DFT results

Crystal, Space group, System, Method, Remark, Result
La2ZrO5, "Pnma, no. 62", (100) slab, r2SCAN meta-GGA, -, surface formation energy 1.01 J/m^2
Pt9Cu3B5, "P-62m, no. 189", (20-21) slab, r2SCAN meta-GGA, -, surface formation energy 1.67 J/m^2
Ca3Ag2Al7, "R-3m, no. 166", (02-21) slab, r2SCAN meta-GGA, -, surface formation energy 0.98 J/m^2
Ru2Ge3, P-4c2, interstitial Br, r2SCAN meta-GGA, -, excess volume of the cell with one added Br atom over the pristine cell 22.7 Å^3; total magnetic moment of the cell with one extra Br atom relative to the pristine cell 0.00 μ_B
TbSb3Se6, "P21/m, no. 11", -, "r²SCAN+rVV10, harmonic", -, "minimum optical phonon frequency at q = 0 (r2SCAN, imaginary given as negative) 32 cm-1; highest zone-centre mode frequency from r²SCAN, neglecting LO–TO splitting 227 cm-1; minimum r2SCAN phonon frequency at cell-doubling zone-boundary points (negative if imaginary) 13 cm-1; max. imag. phonon freq. (r2SCAN, listed as negative, 0 if none) 0 cm-1; ω_max (r2SCAN) 229 cm-1; first moment of the normalized r2SCAN phonon density of states 121 cm-1"
Ba4Zn4N, "I4/mmm, no. 139", -, r²SCAN+rVV10, -, E_form -0.28 eV/atom
Mn2Pd5Au5, "C2/m, no. 12", -, r²SCAN+rVV10, -, volume per atom 15.7 Å^3/atom
Mn2FeGe3, Cmmm, interstitial Be, r2SCAN meta-GGA, with one Mn atom pushed out of its site, excess volume of the cell with one added Be atom over the pristine cell 1.2 Å^3
Co2V2O7, P21/c, -, r²SCAN+U, -, surface V_O formation energy 3.41 eV
Pd3S4, "Fd-3m, no. 227", (100) slab, RPBE, -, surface formation energy 0.41 J/m^2
ZnAlAsSe, Pmn21, -, r2SCAN meta-GGA, -, Eb (hydrogenic donor) 19.2 meV; donor Bohr radius 37.5 Å; static dielectric constant for point-charge screening 10.0
AgIn2AsTe2, "I-4m2, no. 119", -, "the study of doping limits (r²SCAN, against HSE06's band edges)", -, n-type doping limit below the CBM -0.329 eV; p-type doping limit above the VBM 0.09 eV